First-principles data

Task: estimate the GGA-PBEsol result for LaSc4Ni5 [P4/mmm, tetragonal].
Answer: electronic density of states near the Fermi level (within about 0.4 eV) 0.704 states/eV per atom

Task: estimate the GGA-PBEsol result for Ag substituting for Ni in Ni3In [P63/mmc] (8.33% Ag).
Answer: electronic density of states near the Fermi level (within about 0.4 eV) 1.185 states/eV per atom, spin polarization P close to the Fermi level -6.53 % and largest single-site spin moment (m_max) 0.089 Bohr magnetons

Q: What does HSE06 hybrid DFT give for a neutral Al vacancy (site 5 of 7) in CoAl3 [P-1] (32-atom cell)?
A: The electronic density of states near the Fermi level (within about 0.4 eV) is 0.269 states/eV per atom.

Q: What does HSE06 hybrid DFT give for a (100)-oriented film of CuAsSe2 (around 8 Å in thickness, indices relative to the ordered structure's axes, outermost As exchanged for Sb)?
A: The calculated minimum direct band gap is 1.219 eV.

Q: What does r²SCAN+SOC give for LaRuIrP2 [P4/nmm]?
A: The calculated E_g is 0.00 eV.

Task: estimate the HSE06 hybrid DFT result for Tl2Cu2HfSe4 (010) [C2/m, monoclinic] (7.7 Å slab).
Answer: calculated E_g 1.84 eV

Task: estimate the HSE06 hybrid DFT result for TiCo6Al5 [Cmmm, orthorhombic].
Answer: electronic density of states near the Fermi level (within about 0.4 eV) 0.406 states/eV per atom

Task: estimate the HSE06 hybrid DFT result for neutral Ir on the Ga site (Ir_Ga) in Hf5IrGa2 [Fmmm, orthorhombic] (periodic cell with 32 atoms).
Answer: electronic density of states near the Fermi level (within about 0.4 eV) 0.746 states/eV per atom

Q: What does PET-OMat-S (machine-learned potential) give for Y4IrAg3 (110) [P4/mmm, tetragonal] (4.9 Å slab)?
A: The specific surface energy is 0.82 J/m².

Q: What does mBEEF give for Sb substituting for Te (Sb_Te) in Mg2TeCl2 [R-3m, rhombohedral] (with 14.3% antimony) (remark: doubtful: the moment doesn't fit the electron count, so bands are partly filled on this k-mesh)?
A: The net magnetic moment of the simulation cell (spin only) is 0.554 Bohr magnetons and the largest single-site spin moment (m_max) is 0.102 Bohr magnetons.

Task: estimate the PET-OMat-S (machine-learned potential) result for BaMnAl3 [Pm-3m, cubic].
Answer: longitudinal wave velocity of the polycrystalline aggregate 5.512 km s⁻¹, speed of sound (shear waves, polycrystal) 3.343 km s⁻¹ and θ_D from elastic constants 393.6 K

Q: What does PBEsol+DMFT give for Ti5In4Al [P4/mmm, tetragonal]?
A: The calculated E_g is 0.00 eV.

Q: What does HSE03 give for a (0001)-oriented film of Mn2Bi3 (thickness: approx. 9 Å)?
A: The calculated E_g is 0.00 eV.

Q: What does PET-OMat-S (machine-learned potential) give for Ba3SrNi2O8 [Amm2, orthorhombic]?
A: The bulk modulus is 84 GPa.

Q: What does GGA-PBEsol give for neutral Ge on the Se site (Ge_Se) (site 1 of 8) in SnGeSe2 [Cm, monoclinic] (periodic cell with 48 atoms)?
A: The avg. 1NN radial relaxation around the defect (+ outward, − inward) is -0.137 Å and the maximum host-atom displacement is 0.186 Å.

Q: What does r2SCAN meta-GGA give for CaAl2Te4 (100) [P4/nbm, tetragonal] (8.0 Å slab)?
A: The specific surface energy is 0.16 J/m².

Task: estimate the r2SCAN meta-GGA result for PtNi6Zn2 (100) [C2/m, monoclinic] (11.3 Å slab).
Answer: specific surface energy 1.92 J/m²

Task: estimate the GGA-PBEsol result for neutral interstitial C (C_i) in Ti3Pd5 [Ibam, orthorhombic] (Pd-rich environment, 32 atoms per supercell) (remark: doubtful: it relaxed to a cell whose proportions differ from the given one's by over 8%).
Answer: formation energy E_f 0.16 eV

Task: estimate the DD-r²SCANH result for Mg substituting for Al (Mg_Al) (site 3 of 3) in In2Ga2Al3N7 [Cm, monoclinic] (on 1 of 6 sublattice sites).
Answer: calculated E_gap (HOMO-LUMO) 0.000 eV and largest single-site spin moment (m_max) 0.185 Bohr magnetons

Q: What does evGW0@r²SCAN give for NaTaO3 [R3c, rhombohedral]?
A: The calculated E_g is 4.74 eV.
Measurements on NaTaO3 (perovskite) find a band gap of 4.0 eV (approximate value).

Q: What does GGA-PBEsol give for Zr substituting for Mo (Zr_Mo) in AlB2-type MoB2 (with 12.5% zirconium)?
A: The electronic density of states near the Fermi level (within about 0.4 eV) is 0.443 states/eV per atom.

Task: estimate the HSE06 hybrid DFT result for a neutral vacancy on the Cl sublattice (V_Cl) (3-fold site) in Y2NCl3 [Pbcn, orthorhombic] (24-atom supercell, referenced to the pure elements) (remark: doubtful: it includes the strain energy of another functional's geometry).
Answer: formation energy E_f 4.36 eV

Task: estimate the GGA-PBEsol result for the (11-20) surface of MgCd4Se2Te3 [R3m] (8.9 Å film).
Answer: calculated minimum direct band gap 1.491 eV

Task: estimate the r2SCAN meta-GGA result for CaPd4P2 (001) [P4_2/mnm, tetragonal] (5.5 Å slab).
Answer: work function φ 3.95 eV

Q: What does GGA-PBEsol give for V2CSn MAX phase [P63/mmc]?
A: The minimum optical phonon frequency ω_min at the Γ point (imaginary modes negative) is 75.32 cm^-1.

Q: What does r2SCAN meta-GGA give for BeGeN2 (010) [Pna2_1, orthorhombic] (5.9 Å slab)?
A: The VBM depth below vacuum is 6.26 eV.

Q: What does GGA-PBEsol give for Mo substituting for Cr (4-fold site) in MgCr5Se8 [I-4m2] (1 in 10)?
A: The lattice constant a is 7.485 Å, the lattice parameter c is 10.52 Å, the average nearest-neighbor distance at the 4-coordinate dopant site is 2.455 Å and the ΔV_atom/V_atom is 1.046 %.

Q: What does r2SCAN meta-GGA give for Ti2NbGe6 (001) [C222, orthorhombic] (20.2 Å slab)?
A: The work function φ is 4.16 eV.

Q: What does r2SCAN meta-GGA give for a neutral vacancy on the Sn sublattice (V_Sn) in Li2CoSnS4 [Pc, monoclinic] (periodic cell with 32 atoms)?
A: The calculated largest E_g near the Fermi energy is 0.594 eV and the calculated E_gap (HOMO-LUMO) is 0.594 eV.
When undoped Li2CoSnS4 (monoclinic, Pc) is measured, the band gap is 2.42 eV.

Q: What does r2SCAN meta-GGA give for Co5BSi2 (101) [I4/mcm, tetragonal] (5.8 Å slab)?
A: The electronic density of states near the Fermi level (within about 0.2 eV) is 0.426 states/eV per atom, the spin polarization P close to the Fermi level is -7.43 % and the largest single-site spin moment (m_max) is 1.608 Bohr magnetons.

Task: estimate the GGA-PBEsol result for Zr6GeBi2 [P-62m] (remark: without LO-TO splitting).
Answer: top zone-centre optical mode 282 cm^-1

Task: estimate the r2SCAN meta-GGA result for neutral Ag on the Al site (Ag_Al) (site 3 of 4) in AgAl7 [P4/mmm, tetragonal] (Al-rich environment, 32 atoms per supercell) (remark: doubtful).
Answer: formation energy E_f 0.10 eV